Computed values

| Formula | Space group | System | Theory | Remark | Result |
|---|---|---|---|---|---|
| (110) cadmium telluride surface | Pbca, orthorhombic | t$_{film}$ = 9.0 Å | DFT-r2SCAN | - | surface energy σ 0.31 J/m² |
| Hf$_2$CoN$_2$ | I4/mmm, tetragonal | - | DFT-r2SCAN | without LO-TO splitting | highest phonon wavenumber at q = 0 (without LO–TO splitting) 664 cm⁻¹ |
| scheelite-type calcium tungsten oxide | - | substitutional Sn on the Ca site, sublattice concentration 1/8 | DFT-HSE06 | - | lattice parameter a 5.285 Å; length of lattice vector c 11.47 Å; average nearest-neighbor distance at the 8-coordinate dopant site 2.543 Å; lattice volume change on a per-atom basis 1.402 % |
| ordered Sc$_{0.75}$In$_{0.125}$Ga$_{0.125}$N | C2, monoclinic | - | DFT-PBEsol | - | volume 11.2 A^3/atom |
| (101) Ta$_2$Mo$_3$ surface | P4/mmm, tetragonal | t$_{film}$ = 12.5 Å | HSE12s | doubtful: it includes the strain energy of another functional's geometry | surface energy σ 3.64 J/m² |
| ordered In$_{0.375}$Ga$_{0.5}$Al$_{0.125}$N | Pm, monoclinic | - | HSEsol | - | calculated largest energy gap near the Fermi level 1.877 eV; calculated HOMO-LUMO gap 1.877 eV |
| Zr$_2$PS$_2$ | R$\bar{3}$m, rhombohedral | substitutional Se on the S site, sublattice concentration 1/14 | DFT (LDA) | doubtful: it includes the strain energy of another functional's geometry | ΔE$_{sub}$ 0.50 eV |
| Sr$_4$Ni$_2$AgAuAl$_8$ | Cm, monoclinic | - | MACE-MPA-0 (machine-learned potential) | - | G$_{VRH}$ 32.27 GPa; VRH-averaged elastic modulus E 80.37 GPa; frequency of the highest optical mode at Γ in the computed cell 337.2 cm⁻¹; mixing energy relative to Sr$_2$NiAuAl$_4$ and Sr$_2$NiAgAl$_4$ in the Amm2 structure 0.811 meV per atom; ν (Hill average) 0.245; longitudinal sound velocity v$_l$ (polycrystalline) 4.545 km/s |
| (010) Hf$_2$NiGeSi surface | C2/m, monoclinic | t$_{film}$ = 5.8 Å | DFT-HSE06 | doubtful: it includes the strain energy of another functional's geometry | surface energy σ 2.44 J/m² |
| Ag$_4$SiCO$_6$ | Pm, monoclinic | - | r²SCAN+rVV10 | doubtful: it includes the strain energy of another functional's geometry | mixing energy relative to Ag$_2$CO$_3$ and Ag$_2$SiO$_3$ in the P21/m structure 2.160 meV per atom |
| (10$\bar{1}$1) Pt$_2$CuIn$_4$ surface | R$\bar{3}$m, rhombohedral | t$_{film}$ = 11.0 Å | BEEF-vdW | doubtful: it includes the strain energy of another functional's geometry | surface energy σ 0.71 J/m² |
| Zn2HfGeO6 | R3 | - | rMS-RPBEl | - | volume 11.0 A^3/atom |
| Fe3Ni4Ga | I4/mmm | (100) surface, 5.3 Å film | DFT-PBEsol | - | workfunction 4.73 eV |
| Ir$_3$InAl$_2$ | P4/mmm, tetragonal | neutral Ir monovacancy (8-fold site), 24-atom supercell, elemental reference states | DFT-PBEsol | - | defect formation enthalpy ΔH$_f$ 1.81 eV |
| BaTa$_6$O$_{16}$ | Amm2, orthorhombic | - | DFT-HSE06 | - | calculated largest energy gap near the Fermi level 3.745 eV; calculated HOMO-LUMO gap 3.745 eV |
| (100)-oriented TmCo₂Ge₂ surface | #139 | 3.9 Å thick film | DFT-r2SCAN | doubtful: the cell isn't fully relaxed | workfunction 4.18 eV |